{"formula": "(Y, V) co-doped monoclinic HfO2 (P21/c) with 6.25% Y and 6.25% V on the cation sites", "case": "0 GPa, Hf28Y2V2O64 quasirandom supercell, single configuration", "xc": "r2SCAN+rVV10", "remark": "not checked against measurements", "shortest pseudocubic lattice parameter [Å]": 5.089, "middle pseudocubic lattice parameter [Å]": 5.162, "longest pseudocubic lattice parameter [Å]": 5.308}
{"formula": "amorphous In-Ga mixed oxide with a molar In-to-Ga ratio of 3:1", "case": "In atom (bonded to 6 O at 2.12 to 2.29 Å), defect-free, melt-quenched sample 6", "xc": "DFT-r2SCAN", "remark": "such values missed their lab check, which had only other elements; a learned potential made the glass", "¹¹⁵In C_Q [MHz]": -166, "electric field gradient asymmetry parameter": 0.35}
{"formula": "SiHClI2 + HCl → SiCl2I2 + H2 (gas-phase protonolysis)", "xc": "PW6B95-D3(BJ)//ωB97X-D3(BJ)", "enthalpy change of the reaction at 298 K [kJ mol⁻¹]": -75.8}
{"formula": "Cu", "sg": "Fm-3m, #225", "case": "foreign Au atom on the (111) crystal face, Au_Cu substitution in the A-step edge row, unreconstructed (557) vicinal with 12.4 Å wide terraces, 1 Au per 7.6 Å of step", "xc": "DFT-PBEsol", "z − z(unrelaxed step edge) [Å]": 0.03, "in-plane offset Δx from the unrelaxed step edge in the step-down direction [Å]": 0.00, "minimum Au-Cu distance [Å]": 2.57}